Relaxed structures from a DFT study of Ag on Al's site in Ga3AlP4 (P-43m)

They can include metastable forms and reference structures, such as a clean host or a free molecule. Learned potentials proposed many of the starting structures, and made any amorphous part.

A periodic cell (1 Ag, 11 Al, 36 Ga and 48 P atoms, charge +1, atomic moments summing to 1.8 μB), relaxed in r2SCAN:
96
Lattice="5.4595 10.9189 5.4595 5.4595 5.4595 -10.9189 -5.4595 10.9189 -5.4595" pbc="T T T"
Ga 0 13.648 -13.645
P 1.361 15.016 -12.286
Ga 2.724 8.199 -10.895
Al 0.008 10.922 -10.914
Ga -2.724 13.652 -10.919
Ga 2.73 13.65 -10.918
Al 0.003 16.379 -10.915
Al 5.458 16.376 -10.918
Ga 2.731 19.105 -10.915
Al 5.459 21.833 -10.918
Ag 5.468 27.273 -10.906
P 4.096 9.56 -9.55
P 1.364 12.29 -9.555
P -1.367 15.018 -9.556
P 4.093 15.016 -9.555
P 1.362 17.747 -9.554
P 4.092 20.477 -9.549
Ga 2.714 5.473 -8.172
Ga -0.001 8.191 -8.184
Ga 5.447 8.198 -8.179
Ga -2.714 10.933 -8.203
Ga 2.725 10.925 -8.187
Ga 5.454 13.649 -8.189
Ga -0.001 13.654 -8.192
Ga 2.729 16.381 -8.192
Ga 5.458 19.104 -8.191
Ga 2.725 21.84 -8.185
P 4.095 6.824 -6.818
P 1.362 9.557 -6.828
P 6.831 9.56 -6.818
P -1.358 12.284 -6.823
P 4.093 12.284 -6.824
P 1.368 15.013 -6.831
P 6.821 15.018 -6.823
P 4.095 17.743 -6.826
P 1.364 20.469 -6.825
P 6.825 20.47 -6.83
P 4.091 23.194 -6.814
Ga -2.728 8.19 -5.459
Ga 2.725 8.194 -5.46
Al 0.003 10.918 -5.456
Al 5.446 10.913 -5.46
Ga 2.728 13.65 -5.461
Ga 8.176 13.643 -5.465
Ga -2.72 13.658 -5.471
Al -0.002 16.373 -5.473
Al 5.451 16.378 -5.459
Ga 2.731 19.106 -5.463
Al 0.004 5.463 -5.449
P 1.363 6.83 -4.095
P -1.368 9.556 -4.097
P 4.087 9.554 -4.093
P -4.056 12.339 -4.056
P 1.364 12.287 -4.098
P 6.812 12.274 -4.094
P -1.359 15.019 -4.086
P 4.095 15.01 -4.094
P 1.364 17.733 -4.106
P 6.818 17.741 -4.095
P 4.103 20.464 -4.103
P 9.488 14.974 -4.04
Ga 0.027 2.74 -2.735
Ga -2.726 5.468 -2.725
Ga 2.733 5.467 -2.734
Ga 0 8.191 -2.728
Ga 5.457 8.191 -2.732
Ga -2.728 10.917 -2.727
Ga 2.725 10.92 -2.73
Ga 0.003 13.644 -2.727
Ga 5.455 13.646 -2.726
Ga 2.732 16.379 -2.732
Ga -0.007 19.102 -2.742
P 1.37 4.103 -1.363
P -1.361 6.828 -1.361
P 4.096 6.826 -1.365
P 1.362 9.557 -1.364
P -1.361 12.287 -1.36
P 4.092 12.282 -1.364
P 1.367 15.018 -1.366
P 6.814 15.005 -1.354
P -1.363 17.744 -1.362
P 4.102 17.734 -1.366
P 1.415 20.435 -1.431
Al 0.002 5.464 0.003
Ga 2.727 8.189 -0.006
Al 5.46 10.917 -0.007
Ga 2.729 13.645 -0.002
P 1.363 6.833 1.364
P 4.094 9.557 1.361
P 1.362 12.286 1.36
P 6.824 12.282 1.359
P 4.089 15.01 1.368
P 1.361 17.742 1.361
Ga 2.724 5.463 2.726
Ga 2.726 10.912 2.727
P 4.064 12.325 4.062

A periodic cell (Ga3AlP4), relaxed in HSE06:
{"group": "P-43m", "cell": {"a": 5.459}, "sites": [["Al", "1b", 0.5, 0.5, 0.5], ["Ga", "3d", 0, 0, 0.5], ["P", "4e", 0.25, 0.25, 0.25]]}

The host's own cell (Ga3AlP4), relaxed in HSE06 with the lattice held:
{"group": "P-43m", "cell": {"a": 5.459}, "sites": [["Al", "1a", 0, 0, 0], ["Ga", "3c", 0, 0.5, 0.5], ["P", "4e", 0.2497, 0.2497, 0.2497]]}

A periodic cell (1 Ag, 5 Al, 18 Ga and 24 P atoms, charge +1, net moment 3 μB), relaxed in HSE06:
48
Lattice="-5.4595 -5.4595 5.4595 -5.4595 5.4595 5.4595 -5.4595 0 -10.9189" pbc="T T T"
P -6.828 1.359 -6.824
Ga -8.174 -2.71 -5.482
Al -5.464 -0.003 -5.459
Ga -8.185 2.715 -5.433
P -6.827 -1.358 -4.092
P -9.562 1.353 -4.097
P -4.108 1.369 -4.105
P -9.498 -4.032 -4.031
Ga -10.951 -2.711 -2.715
Ga -8.194 -0.004 -2.728
Ga -2.763 -0.026 -2.749
Ga -10.889 2.713 -2.713
Ga -5.468 2.721 -2.728
P -6.831 -4.092 -1.359
P -9.56 -1.361 -1.36
P -4.118 -1.369 -1.367
P -12.29 1.359 -1.361
P -6.831 1.36 -1.367
P -9.557 4.098 -1.356
Ga -8.199 -2.732 -0.003
Al -10.922 -0.001 0.007
Al -5.474 -0.001 -0.007
Ag -0.014 -0.004 0.005
Ga -8.198 2.716 -0.003
P -12.28 -1.368 1.364
P -6.837 -1.362 1.357
P -9.564 1.362 1.366
P -4.106 1.36 1.361
P -6.841 4.096 1.356
Ga -5.444 -2.709 2.71
Ga -13.635 -0.027 2.745
Ga -8.202 -0.006 2.725
Ga -2.756 0.017 2.744
Ga -10.932 2.721 2.723
Ga -5.507 2.715 2.712
P -6.897 -4.033 4.025
P -4.044 4.028 4.03
P -9.571 -1.36 4.088
P -4.108 -1.365 4.103
P -6.838 1.354 4.094
Ga -8.215 2.713 5.431
Ga -8.221 -2.711 5.476
Al -10.935 -0.006 5.455
Al -5.472 0.002 5.46
P -6.834 -1.365 6.818
P -9.574 1.356 6.824
P -6.902 4.017 6.895
Ga -8.183 0.021 8.174

A periodic cell (1 Ag, 5 Al, 18 Ga and 24 P atoms, net moment 2 μB), relaxed in HSE06:
48
Lattice="-5.4595 -5.4595 5.4595 -5.4595 5.4595 5.4595 -5.4595 0 -10.9189" pbc="T T T"
P -6.81 1.347 -6.83
Ga -8.167 -2.721 -5.485
Al -5.445 -0.004 -5.471
Ga -8.169 2.734 -5.487
P -9.491 -4.054 -4.067
P -6.821 -1.35 -4.104
P -9.556 1.396 -4.106
Ga -13.598 -0.007 -2.773
Ga -10.93 -2.738 -2.741
Ga -5.467 -2.726 -2.735
Ga -8.199 0.014 -2.744
Ga -2.75 -0.016 -2.732
Ga -10.933 2.758 -2.745
P -6.827 -4.086 -1.361
P -14.902 -1.362 -1.436
P -9.557 -1.359 -1.372
P -4.11 -1.372 -1.362
P -12.271 1.36 -1.374
P -6.823 1.365 -1.369
P -9.546 4.091 -1.371
Ga -8.192 -2.718 -0.001
Al -10.917 0.004 0.002
Al -5.466 0 -0.003
Ga -8.187 2.726 0
P -9.557 -4.088 1.358
P -12.272 -1.372 1.358
P -6.824 -1.364 1.374
P -1.477 -1.358 1.438
P -9.554 1.366 1.368
P -4.111 1.359 1.367
P -6.83 4.094 1.372
Ga -10.914 -2.723 2.732
Ga -5.451 -2.742 2.743
Ga -13.631 -0.02 2.73
Ga -8.181 0.014 2.743
Ga -5.44 2.758 2.741
Ga -2.783 0.002 2.77
P -6.897 -4.054 4.074
P -4.128 -1.367 4.126
P -9.565 -1.344 4.102
P -6.822 1.397 4.103
Ga -8.218 -2.715 5.478
Al -10.937 0.002 5.47
Al -5.46 0.025 5.458
Ga -8.208 2.736 5.479
Ag -5.459 5.368 5.453
P -6.791 -1.368 6.788
P -9.566 1.349 6.831

A periodic cell (1 Ag, 5 Al, 18 Ga and 24 P atoms, charge -2), relaxed in HSE06:
48
Lattice="-5.4595 -5.4595 5.4595 -5.4595 5.4595 5.4595 -5.4595 0 -10.9189" pbc="T T T"
P -6.807 1.335 -6.858
Al -5.445 0.008 -5.494
Ga -8.186 2.718 -5.523
Ga -8.199 -2.728 -5.416
P -9.519 -4.049 -4.052
P -6.796 -1.327 -4.101
P -9.56 1.384 -4.104
P -12.317 4.045 -4.059
Ga -10.881 -2.726 -2.737
Ga -5.461 -2.708 -2.717
Ga -13.649 -0.06 -2.716
Ga -8.2 0.015 -2.744
Ga -2.718 0.052 -2.731
Ga -10.981 2.712 -2.724
P -4.068 -1.366 -1.372
P -6.823 1.378 -1.379
P -9.554 4.082 -1.384
P -6.811 -4.084 -1.336
P -9.564 -1.322 -1.339
P -12.302 1.336 -1.326
Ga -8.191 -2.701 -0.001
Al -10.938 0.006 0.036
Al -5.444 0.006 -0.037
Ag -0.001 -0.002 0
Ga -8.19 2.743 -0.002
P -9.57 -4.083 1.336
P -6.818 -1.32 1.336
P -4.079 1.337 1.324
P -12.312 -1.366 1.369
P -9.557 1.379 1.377
P -6.828 4.082 1.383
Ga -10.921 -2.708 2.715
Ga -5.497 -2.725 2.732
Ga -2.732 -0.06 2.713
Ga -8.181 0.015 2.742
Ga -13.661 0.051 2.729
Ga -5.399 2.713 2.722
P -6.857 -4.049 4.048
P -4.114 -1.371 4.115
P -9.583 -1.329 4.099
P -6.821 1.384 4.102
P -4.063 4.048 4.057
Ga -8.179 -2.73 5.412
Al -10.937 0.006 5.493
Al -5.461 -0.001 5.459
Ga -8.196 2.717 5.52
P -6.806 -1.372 6.801
P -9.574 1.334 6.854

A periodic cell (1 Ag, 5 Al, 18 Ga and 24 P atoms, charge -1, net moment 1 μB), relaxed in HSE06:
48
Lattice="-5.4595 -5.4595 5.4595 -5.4595 5.4595 5.4595 -5.4595 0 -10.9189" pbc="T T T"
P -6.833 1.363 -6.834
Al -5.474 0.002 -5.488
Ga -8.196 2.764 -5.499
Ga -8.203 -2.763 -5.432
P -6.826 -1.351 -4.106
P -9.562 1.398 -4.109
P -9.49 -4.112 -4.017
Ga -13.591 -0.023 -2.775
Ga -2.771 0.012 -2.778
Ga -10.887 -2.754 -2.737
Ga -5.466 -2.718 -2.729
Ga -8.203 0.016 -2.749
Ga -10.946 2.762 -2.739
P -4.099 -1.36 -1.375
P -9.56 -1.341 -1.357
P -12.278 1.363 -1.364
P -6.826 1.37 -1.377
P -9.549 4.097 -1.366
P -6.794 -4.08 -1.326
Ga -8.192 -2.709 -0.001
Al -10.923 0.013 0.012
Al -5.463 0.005 -0.015
Ga -8.19 2.732 -0.004
P -9.589 -4.082 1.325
P -12.285 -1.358 1.367
P -6.82 -1.349 1.363
P -1.449 -1.338 1.439
P -9.552 1.372 1.373
P -4.106 1.355 1.352
P -6.83 4.094 1.36
Ga -5.487 -2.765 2.741
Ga -10.917 -2.714 2.723
Ga -8.179 0.015 2.745
Ga -5.427 2.758 2.727
Ga -13.61 0.018 2.771
Ga -2.789 -0.013 2.771
P -6.902 -4.119 4.024
P -4.134 -1.397 4.131
P -9.558 -1.35 4.104
P -6.815 1.397 4.099
Ga -8.182 -2.759 5.431
Al -10.909 0.006 5.485
Al -5.461 0.012 5.456
Ga -8.184 2.762 5.483
Ag -5.458 5.445 5.458
P -6.783 -1.396 6.782
P -9.541 1.363 6.832
P -9.481 -1.343 9.47

A periodic cell (1 Ag, 5 Al, 18 Ga and 24 P atoms, charge +2, net moment 2 μB), relaxed in HSE06 with forces of up to 0.15 eV/Å left:
48
Lattice="-5.4595 -5.4595 5.4595 -5.4595 5.4595 5.4595 -5.4595 0 -10.9189" pbc="T T T"
P -6.881 -1.399 -9.418
P -6.83 1.362 -6.804
Ga -8.185 -2.737 -5.523
Al -5.47 -0.015 -5.448
Ga -8.163 2.722 -5.406
P -6.85 -1.393 -4.096
P -9.555 1.361 -4.096
P -4.12 1.373 -4.113
P -9.499 -4.08 -4.009
Ga -13.591 0.043 -2.779
Ga -2.773 -0.029 -2.773
Ga -10.974 -2.726 -2.717
Ga -8.189 -0.003 -2.739
Ga -10.842 2.725 -2.696
Ga -5.453 2.726 -2.719
P -6.83 -4.082 -1.363
P -14.891 -1.403 -1.43
P -9.551 -1.373 -1.382
P -4.11 -1.362 -1.37
P -12.265 1.359 -1.371
P -6.823 1.353 -1.374
P -9.544 4.093 -1.324
Ga -8.199 -2.73 -0.002
Al -10.896 -0.005 0.007
Al -5.47 0.004 -0.006
Ga -8.172 2.708 0.009
P -12.258 -1.36 1.368
P -6.839 -1.353 1.35
P -9.552 1.363 1.363
P -4.109 1.376 1.366
P -6.824 4.114 1.354
Ga -5.435 -2.698 2.686
Ga -8.192 0.008 2.73
Ga -10.92 2.721 2.721
Ga -5.505 2.748 2.72
Ga -13.614 -0.065 2.77
Ga -2.774 0.055 2.774
P -6.923 -4.004 4.005
P -4.123 -1.369 4.103
P -9.565 -1.342 4.089
P -6.819 1.377 4.098
Ga -8.177 2.756 5.418
Ag -5.485 5.451 5.431
Ga -8.234 -2.693 5.48
Al -10.919 0.009 5.451
Al -5.462 0.022 5.457
P -6.81 -1.369 6.795
P -9.548 1.376 6.818

A periodic cell (1 Ag, 5 Al, 18 Ga and 24 P atoms, charge +4), relaxed in HSE06:
48
Lattice="-5.4595 -5.4595 5.4595 -5.4595 5.4595 5.4595 -5.4595 0 -10.9189" pbc="T T T"
P -6.836 1.359 -6.815
Ga -8.153 -2.714 -5.527
Al -5.471 -0.02 -5.445
Ga -8.183 2.721 -5.397
P -6.84 -1.383 -4.089
P -9.552 1.34 -4.103
P -4.111 1.367 -4.102
P -9.472 -4.061 -4.036
Ga -2.787 -0.077 -2.773
Ga -10.978 -2.729 -2.721
Ga -8.182 -0.018 -2.731
Ga -10.83 2.734 -2.738
Ga -5.472 2.694 -2.726
P -6.828 -4.091 -1.381
P -9.533 -1.393 -1.382
P -4.147 -1.364 -1.369
P -6.834 1.349 -1.362
P -12.27 1.37 -1.395
P -9.557 4.105 -1.347
Ga -8.198 -2.766 -0.011
Al -10.899 -0.014 -0.025
Al -5.501 -0.013 0.009
Ag -0.018 0.006 0.004
Ga -8.197 2.698 -0.012
P -9.556 1.352 1.348
P -6.839 4.107 1.331
P -12.251 -1.365 1.35
P -6.858 -1.398 1.366
P -1.47 -1.426 1.434
P -4.13 1.373 1.382
Ga -5.417 -2.729 2.699
Ga -8.212 -0.025 2.711
Ga -10.927 2.696 2.703
Ga -5.566 2.736 2.72
Ga -13.607 -0.081 2.752
Ga -2.78 0.054 2.757
P -6.922 -4.061 4.017
P -9.561 -1.385 4.066
P -4.113 -1.381 4.095
P -6.846 1.339 4.086
Al -10.926 -0.022 5.422
Ga -8.214 2.721 5.374
Ga -8.24 -2.717 5.504
Al -5.471 0.004 5.454
P -6.833 -1.377 6.814
P -9.566 1.358 6.798
Ga -8.16 0.06 8.144
P -9.49 -1.401 9.489

A periodic cell (1 Ag, 5 Al, 18 Ga and 24 P atoms, charge +3, net moment 1 μB), relaxed in HSE06:
48
Lattice="-5.4595 -5.4595 5.4595 -5.4595 5.4595 5.4595 -5.4595 0 -10.9189" pbc="T T T"
P -6.822 1.37 -6.803
Ga -8.161 -2.721 -5.516
Al -5.461 -0.012 -5.441
Ga -8.168 2.74 -5.412
P -6.84 -1.375 -4.09
P -9.549 1.377 -4.103
P -9.483 -4.051 -4.031
Ga -2.769 -0.064 -2.758
Ga -10.965 -2.726 -2.721
Ga -8.185 0.002 -2.735
Ga -5.461 2.716 -2.717
Ga -10.848 2.755 -2.733
P -14.904 -1.369 -1.452
P -6.828 -4.079 -1.374
P -9.537 -1.373 -1.377
P -4.137 -1.36 -1.367
P -12.265 1.381 -1.393
P -6.823 1.355 -1.357
P -9.547 4.109 -1.341
Ga -8.193 -2.741 -0.001
Al -10.902 0.004 -0.014
Al -5.48 -0.002 0.015
Ga -8.187 2.71 -0.003
P -6.83 4.113 1.342
P -9.558 -4.082 1.37
P -12.247 -1.357 1.362
P -6.842 -1.382 1.383
P -9.551 1.36 1.357
P -4.119 1.38 1.386
P -1.482 -1.371 1.457
Ga -5.412 -2.732 2.723
Ga -8.194 0.001 2.732
Ga -10.921 2.713 2.712
Ga -5.526 2.751 2.722
Ga -13.611 -0.066 2.753
Ga -2.787 0.059 2.786
P -6.909 -4.053 4.042
P -9.549 -1.366 4.086
P -4.116 -1.365 4.115
P -6.828 1.378 4.099
Al -10.922 -0.005 5.437
Ga -8.205 2.745 5.404
Ga -8.223 -2.713 5.505
Al -5.46 0.026 5.459
Ag -5.46 5.416 5.459
P -6.804 -1.364 6.8
P -9.555 1.371 6.807
Ga -8.128 0.054 8.125

A periodic cell (1 Ag, 5 Al, 18 Ga and 24 P atoms), relaxed in HSE06:
48
Lattice="-5.4595 -5.4595 5.4595 -5.4595 5.4595 5.4595 -5.4595 0 -10.9189" pbc="T T T"
P -6.871 1.373 -6.822
Al -5.509 -0.009 -5.485
Ga -8.207 2.796 -5.47
Ga -8.214 -2.797 -5.45
P -6.857 -1.38 -4.11
P -9.577 1.411 -4.112
P -4.151 1.367 -4.146
P -9.473 -4.185 -3.994
Ga -13.551 0.001 -2.814
Ga -8.216 0.011 -2.757
Ga -2.82 -0.024 -2.816
Ga -10.91 -2.793 -2.742
Ga -5.482 -2.732 -2.731
Ga -5.457 2.729 -2.731
Ga -10.931 2.791 -2.739
P -9.566 -1.37 -1.381
P -4.128 -1.359 -1.378
P -12.265 1.369 -1.38
P -6.836 1.355 -1.38
P -9.555 4.095 -1.344
Ga -8.201 -2.723 -0.002
Al -10.914 0 0
Al -5.486 -0.002 0.002
Ga -8.199 2.706 -0.002
P -6.844 4.095 1.342
P -12.272 -1.358 1.377
P -6.832 -1.376 1.38
P -9.56 1.356 1.38
P -4.135 1.371 1.377
P -1.478 -1.278 1.47
Ga -5.485 -2.798 2.739
Ga -5.466 2.792 2.736
Ga -13.578 -0.023 2.815
Ga -8.181 0.009 2.753
Ga -2.847 0.007 2.81
P -6.932 -4.183 3.997
P -9.545 -1.374 4.108
P -4.162 -1.424 4.146
P -12.249 1.369 4.146
P -6.821 1.41 4.11
Ga -8.189 -2.792 5.442
Al -10.892 -0.005 5.484
Al -5.469 0.016 5.459
Ga -8.186 2.799 5.465
Ag -5.469 5.443 5.457
P -6.777 -1.424 6.769
P -9.522 1.374 6.82
P -9.459 -1.282 9.45

A periodic cell (Ga3AlP4), relaxed in DD-RSH-CAM:
{"group": "Cm", "cell": {"a": 7.721, "b": 7.721, "c": 5.459, "beta": 90.0}, "sites": [["Al", "2a", 0.0001, 0, 0.9998], ["Ga", "2a", 0.5, 0, 0.0002], ["Ga", "4b", 0.2499, 0.25, 0.5], ["P", "2a", 0.2489, 0, 0.249], ["P", "2a", 0.2512, 0.5, 0.2489], ["P", "4b", 0, 0.249, 0.751]]}

The host's own cell (Ga3AlP4), relaxed in DD-RSH-CAM with the lattice held:
{"group": "P-43m", "cell": {"a": 5.459}, "sites": [["Al", "1a", 0, 0, 0], ["Ga", "3c", 0, 0.5, 0.5], ["P", "4e", 0.2491, 0.2491, 0.2491]]}

A periodic cell (1 Ag, 5 Al, 18 Ga and 24 P atoms, charge +1, net moment 3 μB), relaxed in DD-RSH-CAM:
48
Lattice="-5.4595 -5.4595 5.4595 -5.4595 5.4595 5.4595 -5.4595 0 -10.9189" pbc="T T T"
P -6.824 1.356 -6.821
Ga -8.171 -2.708 -5.483
Al -5.464 -0.004 -5.459
Ga -8.183 2.713 -5.432
P -6.823 -1.354 -4.094
P -9.564 1.349 -4.099
P -4.112 1.367 -4.109
P -9.493 -4.028 -4.026
Ga -2.765 -0.027 -2.752
Ga -10.951 -2.709 -2.713
Ga -8.194 -0.005 -2.728
Ga -10.887 2.711 -2.711
Ga -5.468 2.721 -2.728
P -6.827 -4.093 -1.355
P -9.561 -1.357 -1.355
P -4.121 -1.367 -1.365
P -12.287 1.355 -1.357
P -6.828 1.357 -1.364
P -9.559 4.1 -1.353
Ga -8.198 -2.732 -0.003
Al -10.922 -0.001 0.008
Al -5.474 0 -0.008
Ag -0.015 -0.003 0.006
Ga -8.198 2.716 -0.003
P -12.277 -1.366 1.362
P -6.835 -1.358 1.352
P -9.566 1.359 1.363
P -4.109 1.357 1.358
P -6.839 4.099 1.352
Ga -5.444 -2.707 2.708
Ga -13.633 -0.028 2.747
Ga -8.203 -0.006 2.724
Ga -2.758 0.018 2.746
Ga -10.932 2.721 2.723
Ga -5.509 2.713 2.71
P -6.902 -4.029 4.02
P -4.04 4.024 4.026
P -9.575 -1.356 4.09
P -4.111 -1.362 4.107
P -6.836 1.351 4.097
Ga -8.218 2.711 5.429
Ga -8.223 -2.709 5.476
Al -10.936 -0.007 5.456
Al -5.472 0.002 5.46
P -6.83 -1.362 6.814
P -9.578 1.353 6.821
P -6.907 4.012 6.899
Ga -8.181 0.021 8.172

A periodic cell (1 Ag, 5 Al, 18 Ga and 24 P atoms, net moment 2 μB), relaxed in DD-RSH-CAM:
48
Lattice="-5.4595 -5.4595 5.4595 -5.4595 5.4595 5.4595 -5.4595 0 -10.9189" pbc="T T T"
P -6.806 1.342 -6.827
Ga -8.164 -2.718 -5.487
Al -5.443 -0.005 -5.471
Ga -8.167 2.732 -5.487
P -9.484 -4.049 -4.062
P -6.817 -1.346 -4.105
P -9.558 1.395 -4.109
Ga -13.594 -0.007 -2.777
Ga -10.931 -2.736 -2.739
Ga -5.468 -2.727 -2.736
Ga -8.199 0.015 -2.745
Ga -2.752 -0.018 -2.735
Ga -10.933 2.757 -2.744
P -6.824 -4.088 -1.357
P -14.898 -1.363 -1.439
P -9.559 -1.355 -1.369
P -4.113 -1.371 -1.361
P -12.268 1.356 -1.371
P -6.821 1.361 -1.367
P -9.548 4.092 -1.368
Ga -8.192 -2.718 -0.001
Al -10.917 0.003 0.003
Al -5.465 -0.001 -0.004
Ga -8.187 2.724 0
P -9.56 -4.09 1.354
P -12.269 -1.37 1.356
P -6.822 -1.36 1.37
P -1.483 -1.361 1.442
P -9.557 1.362 1.365
P -4.115 1.356 1.363
P -6.828 4.095 1.369
Ga -10.914 -2.724 2.733
Ga -5.45 -2.74 2.74
Ga -13.628 -0.021 2.732
Ga -8.181 0.015 2.743
Ga -5.439 2.758 2.74
Ga -2.787 0.003 2.774
P -6.903 -4.049 4.068
P -4.132 -1.365 4.131
P -9.568 -1.34 4.103
P -6.819 1.396 4.105
Ga -8.221 -2.713 5.479
Al -10.938 0.001 5.47
Al -5.46 0.028 5.458
Ga -8.211 2.734 5.479
Ag -5.46 5.373 5.455
P -6.786 -1.366 6.783
P -9.57 1.345 6.828

A periodic cell (1 Ag, 5 Al, 18 Ga and 24 P atoms, charge -2), relaxed in DD-RSH-CAM:
48
Lattice="-5.4595 -5.4595 5.4595 -5.4595 5.4595 5.4595 -5.4595 0 -10.9189" pbc="T T T"
P -6.803 1.331 -6.858
Al -5.443 0.006 -5.497
Ga -8.183 2.714 -5.524
Ga -8.196 -2.723 -5.415
P -6.79 -1.322 -4.103
P -9.562 1.382 -4.106
P -12.322 4.039 -4.054
P -9.513 -4.043 -4.047
Ga -10.88 -2.722 -2.733
Ga -5.461 -2.709 -2.717
Ga -13.646 -0.061 -2.719
Ga -8.201 0.014 -2.744
Ga -2.722 0.053 -2.735
Ga -10.982 2.708 -2.72
P -4.069 -1.365 -1.371
P -6.821 1.375 -1.378
P -9.554 4.083 -1.384
P -6.807 -4.086 -1.331
P -9.566 -1.316 -1.333
P -12.301 1.331 -1.32
Ga -8.191 -2.701 -0.001
Al -10.939 0.006 0.04
Al -5.442 0.006 -0.041
Ag -0.002 0 0
Ga -8.191 2.741 -0.002
P -9.574 -4.086 1.331
P -6.815 -1.314 1.33
P -4.08 1.333 1.319
P -12.311 -1.365 1.369
P -9.559 1.376 1.376
P -6.828 4.082 1.383
Ga -10.921 -2.708 2.715
Ga -5.498 -2.72 2.728
Ga -2.735 -0.061 2.715
Ga -8.181 0.014 2.742
Ga -13.658 0.052 2.732
Ga -5.398 2.709 2.718
P -6.863 -4.042 4.042
P -4.118 -1.369 4.119
P -9.589 -1.324 4.102
P -6.819 1.382 4.104
P -4.059 4.043 4.053
Ga -8.182 -2.726 5.411
Al -10.939 0.004 5.496
Al -5.46 0.001 5.459
Ga -8.199 2.714 5.521
P -6.801 -1.369 6.797
P -9.578 1.33 6.854

A periodic cell (1 Ag, 5 Al, 18 Ga and 24 P atoms, charge -1, net moment 1 μB), relaxed in DD-RSH-CAM:
48
Lattice="-5.4595 -5.4595 5.4595 -5.4595 5.4595 5.4595 -5.4595 0 -10.9189" pbc="T T T"
P -6.83 1.359 -6.833
Al -5.473 0.001 -5.49
Ga -8.193 2.763 -5.499
Ga -8.2 -2.761 -5.432
P -6.821 -1.347 -4.109
P -9.564 1.396 -4.111
P -4.135 1.376 -4.14
P -9.485 -4.108 -4.012
Ga -13.586 -0.024 -2.779
Ga -2.776 0.012 -2.783
Ga -10.887 -2.751 -2.734
Ga -5.467 -2.718 -2.73
Ga -8.204 0.016 -2.749
Ga -10.945 2.759 -2.737
P -4.102 -1.358 -1.374
P -9.563 -1.336 -1.353
P -12.275 1.359 -1.36
P -6.824 1.366 -1.376
P -9.55 4.098 -1.364
P -6.788 -4.082 -1.32
Ga -8.192 -2.708 -0.001
Al -10.924 0.013 0.015
Al -5.462 0.004 -0.018
Ga -8.19 2.729 -0.004
P -4.109 1.352 1.348
P -12.283 -1.356 1.366
P -6.818 -1.344 1.358
P -1.455 -1.344 1.446
P -9.555 1.368 1.372
P -6.828 4.096 1.357
Ga -5.487 -2.762 2.738
Ga -10.917 -2.714 2.723
Ga -8.179 0.014 2.746
Ga -5.427 2.756 2.724
Ga -13.605 0.018 2.776
Ga -2.794 -0.013 2.774
P -6.908 -4.114 4.018
P -4.139 -1.395 4.135
P -9.562 -1.346 4.106
P -6.813 1.395 4.101
Ga -8.184 -2.756 5.43
Al -10.909 0.005 5.488
Al -5.46 0.014 5.456
Ga -8.187 2.76 5.482
Ag -5.46 5.446 5.459
P -6.777 -1.395 6.777
P -9.543 1.36 6.831
P -9.476 -1.346 9.465

A periodic cell (1 Ag, 5 Al, 18 Ga and 24 P atoms, charge +2, net moment 2 μB), relaxed in DD-RSH-CAM with forces of up to 0.10 eV/Å left:
48
Lattice="-5.4595 -5.4595 5.4595 -5.4595 5.4595 5.4595 -5.4595 0 -10.9189" pbc="T T T"
P -6.899 -1.422 -9.429
Ga -8.225 0.043 -8.149
P -6.822 1.36 -6.804
Ga -8.174 -2.722 -5.519
Al -5.458 -0.01 -5.449
Ga -8.164 2.72 -5.41
P -6.833 -1.376 -4.096
P -9.553 1.359 -4.096
P -9.487 -4.052 -4.024
Ga -13.605 0.043 -2.769
Ga -2.758 -0.027 -2.76
Ga -10.975 -2.723 -2.723
Ga -8.186 -0.005 -2.737
Ga -10.857 2.721 -2.7
Ga -5.456 2.721 -2.72
P -6.828 -4.084 -1.366
P -14.897 -1.408 -1.429
P -9.552 -1.367 -1.374
P -4.109 -1.357 -1.364
P -12.266 1.358 -1.367
P -6.822 1.356 -1.367
P -9.547 4.097 -1.333
Ga -8.196 -2.732 -0.004
Al -10.906 -0.004 0.006
Al -5.47 0.004 -0.007
Ag -0.032 -0.012 -0.023
Ga -8.176 2.713 0.008
P -6.838 -1.349 1.347
P -9.571 -4.087 1.352
P -12.256 -1.361 1.366
P -9.555 1.361 1.358
P -4.104 1.367 1.362
P -6.819 4.111 1.355
Ga -5.436 -2.693 2.691
Ga -8.194 0.005 2.729
Ga -10.915 2.723 2.722
Ga -5.502 2.738 2.724
Ga -13.623 -0.061 2.756
P -6.912 -3.989 4.007
P -4.119 -1.36 4.105
P -9.569 -1.345 4.089
P -6.82 1.367 4.1
Al -10.923 0.003 5.45
Ga -8.19 2.738 5.425
Ga -8.229 -2.693 5.481
Al -5.459 0.019 5.459
P -6.815 -1.356 6.799
P -9.566 1.367 6.815

A periodic cell (1 Ag, 5 Al, 18 Ga and 24 P atoms, charge +4), relaxed in DD-RSH-CAM with forces of up to 0.11 eV/Å left:
48
Lattice="-5.4595 -5.4595 5.4595 -5.4595 5.4595 5.4595 -5.4595 0 -10.9189" pbc="T T T"
P -6.832 1.355 -6.812
Ga -8.151 -2.713 -5.527
Al -5.472 -0.02 -5.446
Ga -8.182 2.72 -5.397
P -6.836 -1.378 -4.091
P -9.555 1.337 -4.106
P -4.117 1.365 -4.108
P -9.465 -4.061 -4.031
Ga -2.792 -0.078 -2.777
Ga -10.976 -2.729 -2.72
Ga -8.183 -0.017 -2.731
Ga -10.83 2.734 -2.737
Ga -5.472 2.693 -2.725
P -9.535 -1.389 -1.377
P -4.152 -1.36 -1.366
P -6.831 1.347 -1.358
P -12.266 1.367 -1.391
P -9.559 4.109 -1.343
Ga -8.198 -2.767 -0.011
Al -10.899 -0.014 -0.025
Al -5.501 -0.012 0.01
Ag -0.018 0.008 0.005
Ga -8.197 2.7 -0.012
P -12.246 -1.362 1.347
P -9.558 1.35 1.344
P -6.837 4.111 1.327
P -6.857 -1.394 1.361
P -1.474 -1.428 1.437
P -4.134 1.369 1.379
Ga -5.419 -2.73 2.698
Ga -8.211 -0.024 2.711
Ga -10.927 2.696 2.703
Ga -5.565 2.736 2.719
Ga -13.602 -0.082 2.756
Ga -2.784 0.052 2.76
P -6.928 -4.061 4.013
P -9.565 -1.38 4.068
P -4.12 -1.38 4.101
P -6.843 1.335 4.088
P -12.281 1.367 4.084
Al -10.925 -0.022 5.422
Ga -8.216 2.719 5.373
Ga -8.242 -2.716 5.503
Al -5.471 0.005 5.454
P -6.827 -1.377 6.808
P -9.57 1.353 6.796
Ga -8.156 0.058 8.141
P -9.486 -1.402 9.487
